Calculated properties

orthorhombic NiSi [Pnma, no. 62], V_Ni–B complex, B with 4 Si and 1 Ni neighbors; r2SCAN (remark: not checked against measurements); E_b of interstitial B to the vacancy (no ZPE, E_b > 0 for attraction): 1.19 eV; E_bind(B_i–vacancy) incl. ZPE (attraction positive): 1.18 eV
cubic ScAl3 [Pm-3m, no. 221], V_Al–B complex, B with 4 Al and 4 Sc neighbors; r2SCAN (remark: not checked against measurements); E_b of interstitial B to the vacancy (no ZPE, E_b > 0 for attraction): 0.78 eV; E_bind(B_i–vacancy) incl. ZPE (attraction positive): 0.85 eV
tetragonal AlTi [P4/mmm, no. 123], V_Ti–B complex, B with 4 Ti and 8 Al neighbors; PBEsol on rescaled r2SCAN geometries (remark: not checked against measurements; run without spin, though r2SCAN would give the crystal moments; it has a very soft mode at the vacancy, so its vibrations are rough); energy released when the vacancy captures an interstitial B atom (positive if exothermic, with r²SCAN zero-point correction): 0.43 eV
cubic TiN [Fm-3m, no. 225], V_Ti–B complex, B adjacent to 3 N; r2SCAN+rVV10 on rescaled r2SCAN geometries (remark: not checked against measurements); E_b of interstitial B to the vacancy (no ZPE, E_b > 0 for attraction): 4.05 eV; energy released when the vacancy captures an interstitial B atom (positive if exothermic, with r²SCAN zero-point correction): 4.06 eV
cubic AlNi3 [Pm-3m, no. 221], V_Al–B complex, B adjacent to 8 Ni; r2SCAN (remark: not checked against measurements; run without spin, though r2SCAN would give the crystal moments); E_b of interstitial B to the vacancy (no ZPE, E_b > 0 for attraction): 0.51 eV; E_bind(B_i–vacancy) incl. ZPE (attraction positive): 0.58 eV
orthorhombic RhSi [Pnma, no. 62], V_Rh–B complex, B with 3 Si and 2 Rh neighbors; r2SCAN (remark: not checked against measurements); E_b of interstitial B to the vacancy (no ZPE, E_b > 0 for attraction): 0.58 eV; E_bind(B_i–vacancy) incl. ZPE (attraction positive): 0.57 eV
cubic W [Im-3m, no. 229], B bound to a monovacancy, B adjacent to 5 W; r2SCAN+rVV10 on rescaled r2SCAN geometries (remark: not checked against measurements); E_b of interstitial B to the vacancy (no ZPE, E_b > 0 for attraction): 3.05 eV; energy released when the vacancy captures an interstitial B atom (positive if exothermic, with r²SCAN zero-point correction): 3.12 eV
cubic Rh [Fm-3m, no. 225], B bound to a monovacancy, B adjacent to 5 Rh; PBEsol on rescaled r2SCAN geometries (remark: not checked against measurements); E_b of interstitial B to the vacancy (no ZPE, E_b > 0 for attraction): 0.78 eV; energy released when the vacancy captures an interstitial B atom (positive if exothermic, with r²SCAN zero-point correction): 0.81 eV
cubic AlRh [Pm-3m, no. 221], V_Al–B complex, B with 4 Rh and 1 Al neighbors; PBEsol on rescaled r2SCAN geometries (remark: not checked against measurements); E_b of interstitial B to the vacancy (no ZPE, E_b > 0 for attraction): 3.01 eV; energy released when the vacancy captures an interstitial B atom (positive if exothermic, with r²SCAN zero-point correction): 3.07 eV
NiAl [Pm-3m], B trapped at a vacancy of Al, B next to 8 Ni and 6 Al; r2SCAN (remark: not checked against measurements; the lone vacancy reconstructs, with one Ni atom moved from its own site to a site of Al); E_b of interstitial B to the vacancy (no ZPE, E_b > 0 for attraction): 2.91 eV; E_bind(B_i–vacancy) incl. ZPE (attraction positive): 2.99 eV
cubic TaC [Fm-3m, no. 225], V_Ta–B complex, B adjacent to 3 C; r2SCAN (remark: not checked against measurements); E_b of interstitial B to the vacancy (no ZPE, E_b > 0 for attraction): 3.18 eV; E_bind(B_i–vacancy) incl. ZPE (attraction positive): 3.20 eV
orthorhombic TiSi2 [Fddd, no. 70], V_Ti–B complex, B with 4 Si and 2 Ti neighbors; PBEsol on rescaled r2SCAN geometries (remark: not checked against measurements); E_b of interstitial B to the vacancy (no ZPE, E_b > 0 for attraction): 0.22 eV; energy released when the vacancy captures an interstitial B atom (positive if exothermic, with r²SCAN zero-point correction): 0.22 eV
cubic Al [Fm-3m, no. 225], B bound to a monovacancy, B adjacent to 5 Al; r2SCAN+rVV10 on rescaled r2SCAN geometries (remark: not checked against measurements); E_b of interstitial B to the vacancy (no ZPE, E_b > 0 for attraction): 0.20 eV; energy released when the vacancy captures an interstitial B atom (positive if exothermic, with r²SCAN zero-point correction): 0.21 eV
orthorhombic TiSi [Pnma, no. 62], V_Si–B complex, B with 2 Si and 7 Ti neighbors; r2SCAN+rVV10 on rescaled r2SCAN geometries (remark: not checked against measurements); E_b of interstitial B to the vacancy (no ZPE, E_b > 0 for attraction): 3.82 eV; energy released when the vacancy captures an interstitial B atom (positive if exothermic, with r²SCAN zero-point correction): 3.86 eV
tetragonal WSi2 [I4/mmm, no. 139], V_Si–B complex, B with 5 Si and 5 W neighbors; r2SCAN (remark: not checked against measurements); E_b of interstitial B to the vacancy (no ZPE, E_b > 0 for attraction): 3.23 eV; E_bind(B_i–vacancy) incl. ZPE (attraction positive): 3.29 eV
Pt [Fm-3m], B trapped at a vacancy, B next to 5 Pt; r2SCAN (remark: not checked against measurements; run without spin, though r2SCAN would give the crystal moments); E_b of interstitial B to the vacancy (no ZPE, E_b > 0 for attraction): 0.21 eV; E_bind(B_i–vacancy) incl. ZPE (attraction positive): 0.21 eV
RuAl [Pm-3m], B trapped at a vacancy of Al, B next to 8 Ru and 6 Al; r2SCAN+rVV10 on rescaled r2SCAN geometries (remark: not checked against measurements; the lone vacancy reconstructs, with one Ru atom moved from its own site to a site of Al); E_b of interstitial B to the vacancy (no ZPE, E_b > 0 for attraction): 2.67 eV; energy released when the vacancy captures an interstitial B atom (positive if exothermic, with r²SCAN zero-point correction): 2.77 eV
cubic RuSi [Pm-3m, no. 221], V_Si–B complex, B with 4 Ru and 1 Si neighbors; PBEsol on rescaled r2SCAN geometries (remark: not checked against measurements); E_b of interstitial B to the vacancy (no ZPE, E_b > 0 for attraction): 1.68 eV; energy released when the vacancy captures an interstitial B atom (positive if exothermic, with r²SCAN zero-point correction): 1.72 eV